Q: What does r²SCAN give for Co3RuBe16Al3Si [R3m, rhombohedral]?
A: The V/N is 9 Å^3/atom.

Q: What does r²SCAN give for AcHO [P4/nmm, tetragonal]?
A: The formation energy from the elements is -2.3 eV atom⁻¹.

Q: What does rev-vdW-DF2 give for CaHf2O2N2 [R-3m, rhombohedral]?
A: The V/N is 12 Å^3/atom.

Task: estimate the r2SCAN+DMFT at 600 K with a fixed double counting, paramagnetic, with an assumed rate for phonons result for CoCu [P-3m1, trigonal] (double counting: fixed, bands: r2scan, kelvin: 600) (remark: with mostly assumed scattering).
Answer: dc resistivity ρ at T = 600 K (DMFT) 33 μΩ cm and thermoelectric power calculated within DMFT at 600 K 0.0 uV/K

Task: estimate the r2SCAN+rVV10 result for a (111) slab of Cu6Mn13Ga5Te24 [C222, orthorhombic].
Answer: surface energy γ 0.6 J m⁻²

Q: What does r2SCAN+U give for PbV2O6 [C2/m, monoclinic]?
A: The V/N is 15 Å^3/atom.

Q: What does HSE06 give for calcite-type AlBO3 [R-3c, rhombohedral] (temperature: 300)?
A: The lattice thermal conductivity along the most conductive direction at 300 K from the Boltzmann transport equation with HSE06 is 42.94 W m⁻¹ K⁻¹, the isotopically pure mean κL at 300 K (HSE06, BTE) is 42.75 W m⁻¹ K⁻¹, the four-phonon scattering fraction for heat-carrying phonons at 300 K (BTE, HSE06) is 3.4 %, the HSE06 BTE mean free path Λ50 at 50% thermal conductivity accumulation at 300 K is 35.5 nm, the a-axis lattice thermal conductivity at 300 K (BTE, HSE06) is 42.94 W m⁻¹ K⁻¹ and the phononic thermal conductivity κph parallel to the crystallographic b axis at 300 K from the BTE at the HSE06 level is 42.94 W m⁻¹ K⁻¹.

Task: estimate the r²SCAN result for HgZnGeS4 [I-4, tetragonal].
Answer: computed E_gap 1.8 eV

Q: What does r2SCANh give for BaTiOF4 [C2, monoclinic]?
A: The total magnetic moment per atom is 0.0 μB/atom.

Q: What does r²SCAN give for TiPt5Cd2 [P4/mmm]?
A: The total magnetic moment per atom is 0.0 μB/atom.

Q: What does isotropic Eliashberg theory in r2SCAN give for Sc2Tc3Ru [P63/mmc, hexagonal]?
A: The Tc (isotropic Migdal–Eliashberg) is 13.4 K.

Task: estimate the r2SCAN+rVV10 result for Ba3Se4 [C2/m, monoclinic].
Answer: total magnetic moment per atom 0.0 μB/atom

Q: What does Eliashberg theory (on r2SCAN's linear response, with PBEsol's spin-orbit correction) give for Hf3TiN4 [I4/mmm, tetragonal] (spin-orbit: if heavy)?
A: The intrinsic coherence length ξ0 (r²SCAN, SOC-corrected where applicable) is 35 nm, the r2SCAN Fermi-surface spread of the superconducting gap Δk, including any spin-orbit correction is 35 % and the λ⟨ω²⟩ (r2SCAN, with any SOC correction) is 1098 meV².

Task: estimate the r²SCAN result for FeCoPt [Imma, orthorhombic].
Answer: largest site-resolved magnetic moment 3.02 μ_B, μ0M 1.60 T, spin polarization ratio at the Fermi energy (absolute value) 59 % and magnetic energy difference ΔE = E_other − EFM (lowest-energy other order) 181 meV per magnetic atom

Q: What does r²SCAN give for Ni5Be4Si2 [P-3m1, trigonal]?
A: The total magnetic moment per atom is 0.0 μB/atom.

Q: What does HSE06 give for BaFe3PtSb12 [R-3, rhombohedral] (temperature: 300, grain: 50)?
A: The lattice thermal conductivity along the c axis at 300 K (BTE, HSE06) is 8.38 W m⁻¹ K⁻¹ and the proportion of κ_lat remaining with grain-boundary scattering in 50 nm grains at 300 K (HSE06 hybrid functional) is 38 %.

Task: estimate the PBEsol result for Rb2In2Sb2I [I4/mmm, tetragonal].
Answer: formation energy from the elements -0.6 eV atom⁻¹

Task: estimate the r2SCAN+rVV10 result for LiLuMg18Se16S4 [P4/m, tetragonal].
Answer: formation energy from the elements -1.5 eV atom⁻¹

Task: estimate the r²SCAN result for SrTi(BO3)2 [R-3, rhombohedral].
Answer: bulk elastic modulus 120 GPa

Q: What does r2SCAN+rVV10 give for a (301) slab of GeTe [Pnma, orthorhombic]?
A: The surface energy γ is 0.3 J m⁻².

Q: What does r²SCAN give for Tc4Os2CN [P-6m2, hexagonal]?
A: The ρ is 13.93 g cm⁻³, the cohesion energy is 6.83 eV atom⁻¹ and the Fermi-level density of states is 0.513 per eV per atom.

Q: What does r2SCAN+U, for one domain at 0 K give for Bi2FeGaO6 [Pc, monoclinic]?
A: The magnitude of the longitudinal piezoelectric coefficient d33 along c is 131.8 pC/N.

Q: What does r2SCAN+U give for SmMn2O5 [Pbam, orthorhombic] (remark: 4f levels left out)?
A: The computed Eg^dir is 1.83 eV.

Task: estimate the r2SCAN+rVV10 result for NbO2 [P21/c, monoclinic].
Answer: formation energy from the elements -2.8 eV atom⁻¹
Measurements on NbO2 (I) find a formation enthalpy of -794.96 kJ/mol (single crystal, 298.15 K, oxygen bomb calorimetry).